{"formula": "non-crystalline SiO₂ carrying 4.1 OH per nm² of surface", "case": "surface O atom (bonded to Si; accepting an H bond from N, accepting an H bond from O; 0.2 Å below the adsorbate-free surface's top heavy atom) beside reacted NMe3 (turned into C3H10N (with H from the slab, with no bond to the surface)), areal coverage of 0.69 per square nanometer", "xc": "r²SCAN ΔSCF on r²SCAN+rVV10 geometries", "remark": "its lab check passed, but had no case like this; one small patch, and a learned potential made the glass; the surface is metastable, as it has a lower form; other products may be lower", "O 1s core ionization energy (relative to the vacuum level of the surface with no adsorbate, calibrated using one experimental peak) [eV]": 535.98, "O 1s core-level shift with respect to the substrate line [eV]": -2.23, "O 1s XPS shift due to initial-state effects, measured from the substrate's own peak [eV]": -1.94, "final-state contribution to the O 1s core-level shift relative to the substrate peak [eV]": -0.29}
{"formula": "hydroxylated monoclinic HfO2(-111), with 2.3 terminal OH and 2.3 bridging OH per nm²", "case": "surface O atom (bonded to H and Hf, and to Hf of the adsorbate; level with the adsorbate-free surface's top heavy atom) beside intact adsorbed Hf(NMe2)4, coverage 0.76 per nm²", "xc": "HSE06 ΔSCF on r²SCAN+rVV10 geometries", "remark": "its lab check passed, but had no case like this; at best metastable, as a reacted form is lower", "O 1s core ionization energy (relative to the vacuum level of the surface with no adsorbate, calibrated using one experimental peak) [eV]": 536.94, "O 1s core-level shift with respect to the substrate line [eV]": 1.74}
{"formula": "non-crystalline Al₂O₃ carrying 7.2 OH per nm² of surface", "case": "surface O atom (bonded to H and Al, and to Mo of the adsorbate; 0.5 Å below the adsorbate-free surface's top heavy atom) beside reacted Mo(NMe2)4 (turned into C8H25MoN4 (with H from the slab, on O)), areal coverage of 0.90 per square nanometer", "xc": "r²SCAN ΔSCF on r²SCAN+rVV10 geometries", "remark": "its lab check passed, but had no case like this; one small patch, and a learned potential made the glass; the surface is metastable, as it has a lower form; other products may be lower", "O 1s core ionization energy (relative to the vacuum level of the surface with no adsorbate, calibrated using one experimental peak) [eV]": 536.82, "O 1s core-level shift with respect to the substrate line [eV]": 0.79, "O 1s XPS shift due to initial-state effects, measured from the substrate's own peak [eV]": 0.65, "final-state contribution to the O 1s core-level shift relative to the substrate peak [eV]": 0.14}